Computed values

transition-state theory on rev-vdW-DF2//r2SCAN+rVV10 predicts that the etch step (*O)2SiF2 + Cl(g) → (*O)SiClF2 + *O• (Cl• breaking the Si-O back bond, from the Si side) on amorphous SiO2 with 4.1 F per nm² (at a site where one Si atom starts bonded to F at 1.56, F at 1.58, O at 1.60, O at 1.61 Å, 1.45 nm² cell) (remark: r2SCAN+rVV10 missed its lab check on barriers; a lower path may exist; one patch of a glass that a learned potential made; one site of one small amorphous model; semilocal DFT tends to lower or remove radicals' barriers; the surface is metastable, as it has a lower form) has a log10 of the rate constant (s⁻¹) from the adsorbed state at 25 °C of -12.7 and a log10 of the rate constant (s⁻¹) from the adsorbed state at 250 °C of -2.0.

transition-state theory on RPBE//r2SCAN+rVV10 gives the reaction SiH2Cl* → SiH2* + Cl* (decomposition of an adsorbed fragment; the group's Cl moves to a surface Ge atom that is three or more bonds from its site, and its Si atom bonds to a surface Ge atom that is two bonds from its site) at the two atoms of one dimer (Ge-SiH2Cl and Ge-Cl) on otherwise clean Ge(001)-2×1 (2.56 nm² cell) (remark: r2SCAN+rVV10 missed its lab check on barriers; a higher saddle may lie on the way; a state with two lone dangling bonds may have a lower, spin-polarized form; other bonds change too; the reference surface relaxed to a lower form) a log10 of the rate coefficient for crossing the barrier, in s⁻¹, at 300 °C of -0.3 and a log10 of the rate coefficient for crossing the barrier, in s⁻¹, at 400 °C of 1.5.

transition-state theory on rev-vdW-DF2//r2SCAN+rVV10 predicts that the reaction N-H* + SiH2(NMe2)2 → N-SiH2(NMe2)* + HNMe2 (first ligand exchange) on NH2/NH-terminated β-Si3N4(0001) (6.0 and 6.0 nm⁻², respectively) (1.50 nm² cell) (remark: r2SCAN+rVV10 missed its lab check on barriers; a higher saddle may lie on the way) has a log10 of the rate constant (s⁻¹) for reaction from the adsorbed state at 100 °C of -2.2, a log10 of the rate constant (s⁻¹) for reaction from the adsorbed state at 200 °C of 0.6, a log10 of the rate constant (s⁻¹) for reaction from the adsorbed state at 300 °C of 2.5 and a log10 of the rate constant (s⁻¹) for reaction from the adsorbed state at 400 °C of 3.8.

transition-state theory on HSE06-D3(BJ)//r2SCAN+rVV10 predicts that the reaction SiF4(g) → SiF3* + F* (dissociative adsorption) at neighbouring atoms of two dimers in one row (bare Si and bare Si) on otherwise H-terminated Si(001)-(2×1) (2.36 nm² cell) (remark: r2SCAN+rVV10 missed its lab check on barriers) has a log10 of the rate constant in s⁻¹ from the adsorbed state at 800 °C of 9.7.

transition-state theory on RPBE//r2SCAN+rVV10 predicts that the reaction SbH* → Sb* + H* (decomposition of an adsorbed fragment; the group's H moves to a surface Ge atom that is two bonds from its site) bridging the two atoms of one dimer (Ge and Ge) on Ge/Si(001)-2×1 with its top layer made of Ge and nothing else adsorbed (2.36 nm² cell) (remark: r2SCAN+rVV10 missed its lab check on barriers; a spin crossing wasn't calculated; the path was followed in a higher electronic state) has a log_10 of the elementary rate constant k in s⁻¹ for passage over the barrier at T = 400 °C of 7.5, a log_10 of the elementary rate constant k in s⁻¹ for passage over the barrier at T = 600 °C of 8.7, a log_10 of the elementary rate constant k in s⁻¹ for passage over the barrier at T = 800 °C of 9.5 and a log_10 of the elementary rate constant k in s⁻¹ for passage over the barrier at T = 1000 °C of 10.1.